Calculated properties

crystal; system; method; remark; result
monoclinic HfO2; Sn(Hf)–V(O) center, ground-state structure at each charge state q; DFT-HSE06; "the supercell may bias an open shell's anisotropy; not checked against measurements"; "E_f(strained) − E_f(unstrained) for q = -1 at EF = E_VBM, hydrostatic ΔV/V0 = -1.5% 107 meV; E_f(strained) − E_f(unstrained) for q = -1 at EF = E_VBM, hydrostatic ΔV/V0 = +1.5% -106 meV; formation enthalpy change of the defect in charge state -1 with -2% equibiaxial strain in the (001) plane, Fermi energy at the valence-band edge 179 meV; formation enthalpy change of the defect in charge state -1 with +2% equibiaxial strain in the (001) plane, Fermi energy at the valence-band edge -235 meV; change in defect formation energy at -1% strain under uniaxial stress along [100], charge state -1, Fermi level at the VBM 55 meV; change in defect formation energy at +1% strain under uniaxial stress along [100], charge state -1, Fermi level at the VBM -62 meV"
bare TiN(100); O atom (bonded to C, and to Ti of the surface) of intact adsorbed tBuCOOH, coverage 0.86 per nm²; r2SCAN ΔSCF on r2SCAN+rVV10 geometries; "its lab check passed, but had no case like this; at best metastable, as a reacted form is lower; the hole is probably overscreened in this small cell"; binding energy Eb of the oxygen 1s level with respect to the Fermi energy after calibration to one experimental line 531.33 eV